Relaxed structures from a DFT study of these cases:
- an O vacancy with added N near the interface of amorphous HfO2 on amorphous Al2O3
- an O vacancy near the interface of amorphous HfO2 on amorphous Al2O3

They can include metastable forms and reference structures, such as a clean host or a free molecule. Learned potentials proposed many of the starting structures, and made any amorphous part.

A periodic cell (Al52Hf40NO157, charge -1), relaxed in r2SCAN:
250
Lattice="11 0 0 0 11 0 0 0 23.3476" pbc="T T T"
Al 3.318 7.168 0.012
O 0.765 4.524 0.148
Hf 0.055 6.561 0.258
Hf 1.205 9.512 0.328
Hf 4.702 2.302 0.444
O 2.429 0.179 0.514
O 9.678 3.085 0.507
O 3.763 5.457 0.521
O 7.128 7.265 0.626
Hf 8.175 1.849 0.813
Hf 4.518 9.998 0.966
O 1.758 7.619 1.149
Hf 8.065 8.954 1.093
O 10.044 8.224 1.153
O 4.433 7.829 1.32
O 8.603 10.988 1.466
O 7.482 4.972 1.589
O 0.997 1.946 1.669
O 6.313 9.837 1.799
Hf 5.358 5.818 1.851
O 4.403 1.146 2.002
O 5.063 3.757 1.955
O 10.187 5.634 2.007
Hf 0.074 3.774 2.156
O 0.864 9.885 2.326
O 7.046 1.763 2.6
O 3.42 9.932 2.632
Hf 2.339 0.724 2.751
O 1.644 4.42 3.041
Hf 2.894 7.989 3.059
Hf 10.65 8.369 3.15
O 8.428 9.043 3.169
Hf 8.429 5.259 3.34
O 3.899 6.27 3.312
Hf 7.366 10.9 3.386
O 9.541 3.472 3.527
O 6.591 6.459 3.48
Hf 5.283 2.622 3.665
O 1.161 7.205 3.658
O 3.472 1.819 4.127
O 9.407 6.963 4.163
O 7.082 3.959 4.334
O 1.24 0.861 4.426
O 8.955 0.559 4.479
O 4.505 4.216 4.606
Hf 2.6 5.152 4.619
Hf 7.44 7.927 4.726
O 6.338 9.741 4.72
O 3.193 8.526 4.938
O 10.747 9.171 4.97
O 6.445 1.533 5.126
Hf 8.377 2.505 5.057
Hf 10.756 0.113 5.489
O 1.893 3.499 5.554
Hf 5.695 5.546 5.644
O 7.732 6.042 5.742
O 5.738 7.576 5.853
O 1.284 6.057 5.997
Hf 4.609 9.264 6.032
O 4.16 0.246 6.064
Hf 2.618 1.619 6.098
O 10.019 5.069 6.118
Hf 10.476 7.167 6.083
O 10.264 2.086 6.18
O 8.566 8.591 6.212
O 3.786 5.86 6.437
O 1.401 0.006 6.809
O 8.068 3.163 6.908
O 4.317 2.796 6.982
Hf 0.608 4.096 6.997
Hf 5.619 1.216 7.204
O 0.861 8.21 7.28
O 9.88 10.621 7.403
O 7.698 0.81 7.502
O 6.252 5.006 7.515
Hf 8.397 5.096 7.493
Hf 2.481 6.941 7.644
Hf 7.907 9.822 7.576
O 5.867 10.086 7.67
O 1.584 2.395 7.819
O 3.669 8.678 7.826
O 9.558 6.905 7.858
Hf 9.393 1.788 8.095
O 1.527 5.256 8.323
O 10.045 3.795 8.414
Hf 0.632 9.927 8.358
Hf 4.831 4.039 8.617
O 3.865 0.748 8.652
O 5.967 2.362 8.908
O 4.085 5.923 9.273
O 10.968 0.812 9.356
O 8.348 9.226 9.362
Hf 4.279 9.865 9.43
O 8.346 5.463 9.544
Hf 2.228 1.637 9.6
O 3.17 3.485 9.665
O 2.105 10.318 9.736
O 2 7.298 9.77
Hf 9.388 7.32 9.873
O 10.9 8.728 9.899
O 8.8 2.187 9.974
O 5.792 8.471 10.045
Hf 2.175 5.258 10.3
O 5.847 10.956 10.409
Hf 9.57 4.033 10.523
O 0.741 3.825 10.578
O 5.637 4.002 10.768
Hf 5.607 1.901 10.862
Hf 4.57 7.02 10.928
O 10.48 6.066 11.027
Hf 7.22 9.596 11.068
O 3.728 1.502 11.243
O 3.583 8.857 11.169
Hf 10.215 0.782 11.283
Hf 1.492 8.767 11.287
O 8.377 7.887 11.517
O 1.294 1.453 11.562
O 8.262 0.257 11.768
N 3.165 5.961 11.952
O 10.139 2.635 12.086
O 8.265 4.418 12.075
Al 6.528 4.713 12.076
O 6.201 6.459 12.052
O 0.022 10.096 12.106
Al 0.839 3.174 12.225
Al 2.745 1.216 12.722
O 6.499 2.095 12.682
Al 10.708 6.267 12.789
O 1.037 7.471 12.866
Al 7.489 7.33 12.995
O 6.807 9.088 13.012
O 0.51 4.728 13.156
Al 8.161 1.33 13.311
O 2.144 10.507 13.264
O 2.202 2.901 13.37
O 4.284 0.651 13.631
O 9.035 6.345 13.595
Al 2.739 6.621 13.607
O 9.841 0.704 13.706
O 6.579 4.552 13.876
Al 0.363 10.652 13.878
Al 8.373 4.53 13.987
O 3.529 8.219 14.039
Al 5.656 1.557 14.177
O 8.66 2.798 14.305
Al 3.588 10.043 14.274
O 7.042 0.48 14.521
O 4.378 5.865 14.532
Al 1.503 4.094 14.674
Al 6.836 9.717 14.671
O 6.743 7.297 14.76
O 0.868 1.19 14.928
Al 10.239 2.096 14.938
Al 4.886 7.531 15.035
Al 5.382 4.597 15.147
O 1.938 5.843 15.063
O 10.834 9.623 15.224
O 5.191 9.513 15.33
O 5.239 2.773 15.42
O 10.848 3.775 15.415
O 8.232 9.17 15.616
O 8.43 5.18 15.811
O 3.122 10.861 15.793
Al 8.21 7.288 15.88
Al 2.209 1.369 16.042
O 2.427 3.217 15.985
O 9.98 7.062 16.22
O 9.662 1.198 16.346
Al 9.335 10.402 16.35
Al 10.26 5.172 16.448
Al 0.059 8.436 16.506
O 4.289 7.346 16.703
Al 2.301 6.264 16.796
O 5.857 4.885 16.894
Al 4.361 10.309 17.013
Al 5.525 2.381 17.189
O 1.63 7.921 17.153
Al 7.638 4.664 17.343
O 5.348 0.705 17.437
O 7.264 2.848 17.387
O 0.747 5.507 17.358
O 7.362 7.168 17.484
Al 8.53 1.647 17.579
O 10.347 9.676 17.642
O 8.023 10.973 17.612
O 2.506 1.569 17.753
Al 2.544 3.407 17.777
Al 5.615 7.617 17.814
O 3.204 5.181 17.908
O 9.608 4.394 17.964
O 5.51 9.325 18.047
O 2.957 10.08 18.197
O 4.421 3.167 18.427
Al 4.914 4.982 18.463
Al 2.124 8.662 18.681
Al 6.837 10.291 18.681
O 1.181 3.546 18.956
Al 0.175 5.048 19.029
O 9.154 2.06 19.147
O 7.627 5.14 19.08
Al 2.696 0.517 19.246
O 5.33 6.585 19.182
Al 10.698 10.375 19.235
Al 8.012 7.001 19.267
O 0.862 0.639 19.543
O 9.728 6.92 19.518
O 7.638 8.893 19.496
Al 8.832 3.855 19.596
O 0.699 9 19.687
O 3.076 7.926 19.937
O 1.123 6.267 19.962
O 6.716 0.448 20.103
Al 1.006 2.306 20.199
O 2.758 1.993 20.301
O 5.366 4.446 20.28
Al 3.985 3.216 20.388
O 9.463 10.787 20.4
Al 8.279 1.29 20.539
Al 0.015 7.571 20.466
O 3.798 10.655 20.53
O 10.279 4.249 20.554
Al 2.701 6.319 20.773
O 7.849 3.056 20.867
Al 5.741 6.106 20.985
O 7.274 7.007 20.999
O 2.991 4.542 21.114
Al 3.995 8.901 21.135
Al 7.258 8.746 21.206
Al 5.294 0.328 21.259
O 5.08 2.256 21.42
Al 6.395 3.505 21.648
O 5.672 9.392 21.552
O 4.337 6.978 21.715
O 0.487 2.426 21.908
Al 9.548 10.64 22.147
O 0.08 8.106 22.177
O 8.485 1.026 22.314
Al 10.386 3.887 22.356
O 6.41 5.117 22.413
O 1.949 6.36 22.418
O 8.394 9.322 22.44
O 9.451 5.557 22.723
O 3.13 8.98 22.768
Al 2.514 4.578 22.893
O 0.088 10.971 22.885
O 5.184 0.411 23.036
O 2.837 2.816 23.226
Al 1.359 1.567 23.278
O 6.63 2.741 23.3
Al 7.789 5.741 23.343

A periodic cell (Al52Hf40NO157, net moment 1 μB), relaxed in r2SCAN:
250
Lattice="11 0 0 0 11 0 0 0 23.3476" pbc="T T T"
Al 3.324 7.164 0.019
O 0.766 4.516 0.146
Hf 0.065 6.556 0.25
Hf 1.212 9.506 0.335
Hf 4.705 2.288 0.434
O 2.436 0.172 0.527
O 9.681 3.08 0.507
O 3.771 5.453 0.528
O 7.13 7.259 0.624
Hf 8.182 1.839 0.803
Hf 4.53 9.989 0.974
Hf 8.081 8.942 1.09
O 1.762 7.615 1.167
O 10.063 8.223 1.155
O 4.441 7.826 1.326
O 8.611 10.979 1.466
O 7.496 4.975 1.589
O 0.997 1.933 1.674
Hf 5.38 5.811 1.834
O 6.329 9.824 1.803
O 5.079 3.748 1.944
O 4.42 1.14 2.005
O 10.201 5.634 2.014
Hf 0.08 3.763 2.143
O 0.881 9.882 2.341
O 7.076 1.759 2.61
O 3.441 9.926 2.652
Hf 2.352 0.715 2.752
O 1.664 4.399 3.02
Hf 2.92 7.983 3.071
Hf 10.68 8.349 3.147
O 8.458 9.036 3.169
Hf 8.454 5.263 3.336
O 3.928 6.264 3.313
Hf 7.396 10.89 3.373
O 9.556 3.475 3.532
O 6.607 6.455 3.489
Hf 5.296 2.609 3.646
O 1.192 7.187 3.683
O 3.487 1.812 4.131
O 9.443 6.966 4.175
O 7.094 3.959 4.334
O 1.269 0.844 4.445
O 8.979 0.549 4.483
O 4.521 4.202 4.587
Hf 2.622 5.129 4.58
Hf 7.48 7.929 4.73
O 6.358 9.738 4.715
Hf 8.399 2.499 5.045
O 3.23 8.493 4.969
O 10.791 9.15 4.986
O 6.462 1.539 5.134
Hf 10.777 0.101 5.491
O 1.907 3.497 5.557
Hf 5.748 5.535 5.583
O 7.777 6.032 5.717
O 5.778 7.566 5.865
O 1.351 6.044 6.011
Hf 4.659 9.265 6.022
O 4.184 0.244 6.07
Hf 2.636 1.614 6.098
O 10.073 5.088 6.119
Hf 10.55 7.181 6.087
O 10.296 2.081 6.173
O 8.585 8.607 6.22
O 3.833 5.834 6.41
O 1.427 0.008 6.836
O 8.111 3.172 6.897
O 4.347 2.804 6.968
Hf 0.641 4.123 7.001
Hf 5.662 1.229 7.169
O 0.948 8.185 7.321
O 9.917 10.611 7.41
O 7.743 0.815 7.479
O 6.289 5.004 7.477
Hf 8.434 5.109 7.472
Hf 2.609 6.912 7.591
Hf 7.938 9.828 7.59
O 5.892 10.112 7.675
O 1.597 2.425 7.828
O 3.711 8.671 7.85
O 9.599 6.931 7.853
Hf 9.435 1.794 8.077
O 10.073 3.807 8.409
O 1.476 5.375 8.378
Hf 0.658 9.91 8.366
O 3.865 0.79 8.643
Hf 4.885 4.036 8.569
O 6.005 2.364 8.895
O 4.084 5.923 9.188
O 10.997 0.81 9.366
O 8.426 9.263 9.384
Hf 4.297 9.941 9.413
O 8.367 5.481 9.519
Hf 2.2 1.631 9.603
O 3.196 3.489 9.635
O 2.129 10.337 9.741
Hf 9.435 7.327 9.87
O 0.029 8.649 9.927
O 8.84 2.177 9.969
O 5.811 8.473 9.991
O 2.26 7.263 10.117
Hf 2.19 5.164 10.251
O 5.865 10.968 10.4
Hf 9.558 4.048 10.513
O 0.768 3.774 10.556
O 5.599 4.01 10.75
Hf 4.503 7.145 10.807
Hf 5.587 1.915 10.851
O 10.495 6.033 11.02
Hf 7.241 9.605 11.061
O 3.705 1.504 11.234
O 3.666 8.993 11.226
Hf 10.183 0.827 11.283
Hf 1.54 8.889 11.391
O 8.36 7.863 11.486
O 1.27 1.445 11.587
O 8.241 0.276 11.764
O 8.221 4.431 12.031
Al 6.489 4.764 12.034
N 3.204 5.907 12.023
O 6.114 6.502 11.998
O 10.132 2.681 12.093
O 10.967 10.107 12.105
Al 0.837 3.175 12.234
Al 2.729 1.22 12.722
O 6.455 2.088 12.674
Al 10.718 6.263 12.777
O 1.086 7.448 12.862
Al 7.452 7.326 12.963
O 6.82 9.096 12.993
O 0.544 4.739 13.142
O 2.118 10.456 13.207
Al 8.118 1.338 13.312
O 2.22 2.918 13.356
O 4.234 0.656 13.645
O 9.03 6.337 13.56
O 9.812 0.728 13.687
Al 2.707 6.636 13.674
O 6.551 4.594 13.834
Al 0.323 10.667 13.872
Al 8.343 4.544 13.959
O 3.5 8.219 14.045
Al 5.618 1.558 14.177
O 8.624 2.813 14.287
Al 3.565 10.033 14.268
O 7.011 0.484 14.512
O 4.345 5.873 14.502
Al 1.496 4.084 14.682
O 6.727 7.295 14.734
Al 6.825 9.719 14.658
O 0.859 1.197 14.885
Al 10.208 2.109 14.92
Al 4.879 7.544 15.027
Al 5.37 4.615 15.126
O 1.911 5.834 15.093
O 10.816 9.627 15.211
O 5.174 9.512 15.299
O 5.219 2.805 15.386
O 10.828 3.779 15.391
O 8.215 9.169 15.606
O 8.406 5.191 15.788
O 3.062 10.819 15.783
Al 8.196 7.284 15.867
Al 2.183 1.35 16.04
O 2.404 3.202 15.988
O 9.971 7.063 16.197
O 9.639 1.198 16.324
Al 9.315 10.4 16.346
Al 10.234 5.17 16.439
Al 0.046 8.439 16.498
O 4.307 7.352 16.694
Al 2.252 6.25 16.824
O 5.84 4.886 16.878
Al 4.344 10.306 16.998
Al 5.501 2.402 17.157
O 1.616 7.918 17.152
O 5.294 0.731 17.339
Al 7.626 4.658 17.329
O 7.243 2.846 17.365
O 0.706 5.504 17.371
O 7.361 7.164 17.477
Al 8.507 1.646 17.564
O 10.337 9.679 17.632
O 8.007 10.967 17.604
O 2.477 1.554 17.75
Al 2.528 3.391 17.783
Al 5.62 7.626 17.814
O 9.569 4.374 17.938
O 3.184 5.18 17.909
O 5.524 9.342 18.033
O 2.96 10.071 18.2
O 4.404 3.17 18.417
Al 4.899 4.987 18.454
Al 2.119 8.656 18.683
Al 6.871 10.252 18.699
O 1.161 3.544 18.956
Al 0.146 5.05 19.042
O 9.136 2.046 19.133
O 7.608 5.127 19.072
Al 2.691 0.508 19.248
O 5.327 6.587 19.179
Al 10.694 10.37 19.229
Al 8.013 6.972 19.264
O 9.735 6.873 19.506
O 7.657 8.86 19.504
O 0.858 0.627 19.553
Al 8.812 3.837 19.582
O 0.683 8.985 19.675
O 3.065 7.92 19.943
O 1.12 6.252 19.974
O 6.712 0.431 20.093
Al 1.002 2.3 20.197
O 2.755 1.991 20.29
O 5.359 4.441 20.276
Al 3.982 3.212 20.386
O 9.454 10.775 20.391
Al 8.273 1.278 20.532
O 10.256 4.233 20.547
Al 0.009 7.557 20.461
O 3.791 10.647 20.536
Al 2.697 6.312 20.78
O 7.837 3.041 20.859
Al 5.735 6.097 20.984
O 7.28 6.982 21.005
O 2.99 4.535 21.123
Al 3.993 8.892 21.137
Al 7.263 8.721 21.215
Al 5.293 0.314 21.254
O 5.074 2.247 21.42
O 5.676 9.378 21.54
Al 6.389 3.498 21.645
O 4.336 6.973 21.718
O 0.488 2.421 21.908
Al 9.556 10.629 22.138
O 0.08 8.095 22.171
O 8.491 1.015 22.308
Al 10.386 3.879 22.349
O 6.401 5.106 22.42
O 1.954 6.356 22.431
O 8.402 9.31 22.44
O 9.458 5.551 22.724
O 3.134 8.973 22.778
Al 2.519 4.57 22.9
O 0.095 10.961 22.883
O 5.19 0.396 23.035
O 2.838 2.807 23.232
Al 1.361 1.558 23.279
O 6.635 2.729 23.297
Al 7.793 5.735 23.331

A periodic cell (Al52Hf40NO157, charge +1), relaxed in r2SCAN:
250
Lattice="11 0 0 0 11 0 0 0 23.3476" pbc="T T T"
Al 3.31 7.16 0.069
O 0.75 4.507 0.161
Hf 0.053 6.547 0.279
Hf 1.196 9.496 0.339
Hf 4.687 2.239 0.423
O 9.666 3.086 0.524
O 2.433 0.154 0.561
O 3.755 5.446 0.558
O 7.099 7.255 0.632
Hf 8.168 1.834 0.785
Hf 4.501 9.975 1.05
Hf 8.055 8.944 1.074
O 10.026 8.208 1.162
O 1.724 7.618 1.264
O 4.414 7.815 1.386
O 8.6 10.972 1.449
O 7.49 4.975 1.598
O 0.976 1.912 1.686
Hf 5.387 5.779 1.82
O 6.319 9.815 1.822
O 5.069 3.704 1.923
O 4.416 1.08 2.021
O 10.202 5.605 2.028
Hf 0.067 3.735 2.136
O 0.833 9.948 2.329
O 7.066 1.741 2.571
Hf 2.332 0.693 2.763
O 3.411 9.872 2.78
O 1.681 4.377 2.995
Hf 10.643 8.448 3.13
Hf 2.901 7.927 3.18
O 8.475 9.061 3.164
Hf 8.494 5.27 3.342
O 3.921 6.217 3.338
Hf 7.404 10.897 3.373
O 6.602 6.44 3.486
Hf 5.317 2.547 3.604
O 9.576 3.471 3.556
O 1.116 7.281 3.817
O 3.47 1.829 4.118
O 9.478 7.005 4.138
O 7.106 3.917 4.313
O 9.025 0.539 4.449
O 1.303 0.786 4.481
O 4.587 4.159 4.529
Hf 2.694 4.935 4.546
Hf 7.543 7.93 4.714
O 6.336 9.693 4.658
Hf 8.439 2.476 5.042
O 10.771 9.166 5.026
O 6.506 1.467 5.069
O 3.285 8.216 5.173
Hf 5.875 5.497 5.445
Hf 10.781 0.108 5.523
O 1.852 3.44 5.587
O 7.912 5.961 5.56
O 5.846 7.495 5.871
O 1.574 5.999 6.005
Hf 10.808 7.187 5.992
Hf 4.751 9.235 6.009
O 4.174 0.168 6.052
Hf 2.658 1.587 6.094
O 10.28 5.131 6.118
O 10.338 2.042 6.179
O 8.525 8.633 6.24
O 4.034 5.494 6.573
O 4.383 2.724 6.788
O 1.471 0.013 6.89
O 8.246 3.238 6.858
Hf 5.708 1.166 7.104
Hf 0.783 4.186 7.151
O 1.123 8.181 7.3
O 7.824 0.826 7.357
O 6.492 5.057 7.365
Hf 8.593 5.194 7.378
Hf 2.845 6.91 7.415
O 9.994 10.582 7.45
Hf 8.019 9.85 7.629
O 5.964 10.083 7.65
O 9.775 7.003 7.79
O 1.722 2.473 7.884
O 3.804 8.676 7.87
Hf 9.479 1.844 8.065
Hf 4.968 4.112 8.205
Hf 0.739 9.888 8.369
O 10.146 3.857 8.457
O 1.697 5.498 8.488
O 6.081 2.434 8.631
O 4.007 0.817 8.731
O 4.093 6.106 9.17
O 0.002 0.866 9.384
O 8.323 5.659 9.398
O 8.557 9.306 9.433
Hf 4.34 9.933 9.441
O 3.659 3.34 9.576
Hf 2.185 1.631 9.697
Hf 9.516 7.329 9.85
O 2.139 10.439 9.765
O 8.732 2.181 9.913
O 0.305 8.459 9.975
O 5.861 8.543 10.081
Hf 2.588 4.931 10.247
O 5.881 0.037 10.43
O 1.31 3.497 10.511
O 6.019 4.023 10.499
Hf 9.133 4.111 10.513
Hf 5.398 2.053 10.562
Hf 4.727 7.07 10.877
O 10.391 5.858 10.989
O 3.46 8.715 10.973
Hf 7.312 9.688 11.082
Hf 10.129 0.961 11.268
O 3.586 1.507 11.287
O 8.488 7.928 11.5
Hf 1.441 9.042 11.586
O 4.15 5.072 11.691
O 8.211 0.382 11.772
O 1.148 1.381 11.755
O 10.162 2.909 11.869
N 3.088 6.111 11.939
O 8.073 4.478 12.116
Al 6.285 4.716 12.099
O 6.26 6.535 12.064
O 10.838 10.151 12.109
Al 0.873 3.216 12.203
O 6.264 2.187 12.546
Al 10.693 6.209 12.72
Al 2.66 1.247 12.788
O 1.025 7.458 12.803
Al 7.562 7.376 12.973
O 6.882 9.139 12.992
O 0.621 4.764 13.109
O 2.04 10.425 13.24
Al 7.999 1.453 13.259
O 2.209 2.936 13.399
O 9.797 0.916 13.588
O 9.052 6.33 13.561
O 4.134 0.659 13.684
Al 2.69 6.657 13.704
O 6.445 4.601 13.902
Al 0.224 10.77 13.876
Al 8.236 4.62 14.002
O 3.477 8.256 14.01
Al 5.505 1.647 14.081
O 8.56 2.89 14.237
Al 3.518 10.053 14.325
O 6.917 0.578 14.435
O 4.283 5.926 14.491
Al 6.781 9.809 14.638
Al 1.458 4.107 14.691
O 6.723 7.329 14.731
O 0.797 1.232 14.917
Al 10.136 2.191 14.91
Al 4.874 7.586 15.022
O 1.856 5.872 15.105
Al 5.257 4.638 15.163
O 10.719 9.691 15.187
O 5.139 9.549 15.282
O 5.109 2.821 15.385
O 10.766 3.849 15.364
O 8.137 9.243 15.627
O 8.347 5.236 15.808
O 2.988 10.816 15.828
Al 8.131 7.358 15.91
O 2.329 3.228 16.019
Al 2.125 1.368 16.073
O 9.907 7.129 16.211
O 9.529 1.247 16.274
Al 10.165 5.22 16.448
Al 9.252 10.449 16.366
Al 0 8.5 16.482
O 4.286 7.403 16.684
Al 2.17 6.275 16.841
O 5.768 4.918 16.893
Al 4.294 10.325 17.039
Al 5.429 2.417 17.15
O 1.566 7.959 17.15
Al 7.558 4.686 17.337
O 5.236 0.75 17.369
O 7.17 2.875 17.356
O 0.631 5.548 17.392
O 7.31 7.188 17.506
O 7.964 0 17.627
Al 8.437 1.684 17.56
O 10.312 9.74 17.621
O 2.43 1.571 17.778
Al 2.479 3.412 17.808
Al 5.57 7.645 17.838
O 9.51 4.389 17.937
O 3.124 5.214 17.91
O 5.487 9.362 18.057
O 2.92 10.082 18.241
O 4.344 3.197 18.429
Al 4.835 5.008 18.47
Al 2.071 8.667 18.704
Al 6.842 10.26 18.721
O 1.112 3.574 18.972
O 9.087 2.062 19.124
Al 0.085 5.079 19.065
O 7.556 5.142 19.083
O 5.266 6.601 19.199
Al 10.658 10.393 19.233
Al 2.648 0.521 19.28
Al 7.981 6.975 19.28
O 9.706 6.854 19.529
O 7.644 8.866 19.51
O 0.818 0.645 19.576
Al 8.762 3.847 19.585
O 0.621 8.99 19.677
O 1.078 6.253 20.022
O 3.006 7.931 19.978
O 6.676 0.433 20.114
Al 0.959 2.323 20.209
O 2.712 2.009 20.309
O 5.318 4.446 20.298
Al 3.942 3.221 20.409
O 9.417 10.786 20.39
Al 8.238 1.286 20.529
Al 10.971 7.565 20.486
O 10.208 4.226 20.559
O 3.733 10.653 20.582
Al 2.657 6.323 20.823
O 7.789 3.043 20.858
Al 5.698 6.104 21.001
O 7.246 6.986 21.017
O 2.953 4.544 21.155
Al 7.236 8.727 21.215
Al 3.953 8.892 21.166
Al 5.258 0.294 21.27
O 5.028 2.241 21.45
O 5.645 9.37 21.518
Al 6.349 3.501 21.655
O 4.301 6.976 21.746
O 0.464 2.427 21.927
Al 9.547 10.638 22.133
O 0.079 8.105 22.199
O 8.488 1.026 22.301
Al 10.366 3.881 22.357
O 6.372 5.108 22.442
O 8.385 9.316 22.435
O 1.933 6.367 22.489
O 9.447 5.56 22.74
O 3.115 8.96 22.828
Al 2.504 4.56 22.931
O 0.098 10.962 22.874
O 5.167 0.346 23.055
Al 1.342 1.542 23.285
O 6.609 2.714 23.294
O 2.819 2.791 23.257
Al 7.777 5.736 23.335
